Simulation summary

tantalum vanadium germanide TaVGe (P-62m, no. 189), Cr substitutional on vanadium, 1 in 9 | DFT (r2SCAN) | substitution energy 0.68 eV
cobalt silicide Co<sub>3</sub>Si (I4/mmm, no. 139) | PBEsol+SOC | density of states within about 0.2 eV of the Fermi level 1.207 states/eV per atom | largest spin moment on one atom 1.211 μB | largest orbital moment on one atom, in size 0.063 μB
L12 titanium trialuminide (Pm-3m, no. 221) | DFT (r2SCAN) | density of states within about 0.4 eV of the Fermi level 0.526 states/eV per atom
intermetallic Sr<sub>2</sub>MgAu<sub>3</sub>Al<sub>4</sub> (C222, no. 21), Tl substitutional on Al (site 1 of 3), 1 in 12 | DFT (PBEsol) | substitution energy 0.93 eV
zirconium tantalum carbide ZrTaC<sub>2</sub> (Pmmn, no. 59), (010) surface, 9.1 Å film | optB88-vdW | density of states within about 0.2 eV of the Fermi level 0.203 states/eV per atom
Al<sub>2</sub>In<sub>4</sub>P<sub>3</sub>As<sub>3</sub> (R3, no. 146), neutral P-on-As antisite defect (site 2 of 3), 24-atom cell, from the pure elements | revTPSS (remark: doubtful: it includes the strain energy of another functional's geometry) | formation energy -0.10 eV
WSiGe (P3<sub>2</sub>12, no. 153) | PET-OMAD-S (machine-learned potential) | transverse speed of sound in a polycrystal 3.316 km/s | elastic Debye temperature 453.4 K
BaPtO3 (P63mc) | evGW@r²SCAN | calculated band gap 4.49 eV
cesium palladium hydride Cs<sub>2</sub>PdH<sub>6</sub> (Fm-3m, no. 225) | LAK | calculated band gap 3.52 eV
manganese zinc tin selenide MnZnSnSe<sub>4</sub> (Imma, no. 74), neutral Zn vacancy, 28-atom cell | PBEsol+DMFT | largest lasting moment of a d shell in the paramagnet 4.373 μB | largest instantaneous moment of a d shell 4.432 μB
intermetallic PtAu<sub>3</sub> (C2/m, no. 12), neutral Pt vacancy, 32-atom cell | DFT (PBEsol) | density of states within about 0.4 eV of the Fermi level 0.333 states/eV per atom
intermetallic CoAu<sub>2</sub>AgIn (P3m1, no. 156) | DFT (PBEsol) | density of states within about 0.2 eV of the Fermi level 0.872 states/eV per atom | spin polarisation near the Fermi level -51.78 % | shear modulus (Hill average) 23.26 GPa | Young's modulus (Hill average) 65.55 GPa | elastic constant C11 158.4 GPa | elastic constant C12 125.4 GPa
intermetallic TiW<sub>7</sub> (P4/mmm, no. 123), Hf substitutional on Ti, 1 in 4 | hybrid DFT (HSE06) | substitution energy 0.78 eV
intermetallic Zr<sub>3</sub>Au (110) (P4/mmm, no. 123), 11.3 Å film | hybrid DFT (HSE06) | work function 3.80 eV
hafnium tantalum carbide HfTa<sub>3</sub>C<sub>2</sub> (P-3m1, no. 164), Y substitutional on Hf, 1 in 6 | WC | density of states within about 0.4 eV of the Fermi level 0.562 states/eV per atom
hafnium zirconium niobium nitride HfZr<sub>2</sub>NbN<sub>4</sub> (P4/mmm, no. 123), Bi substitutional on Zr, 1 in 8 | DFT (r2SCAN) | density of states within about 0.4 eV of the Fermi level 0.338 states/eV per atom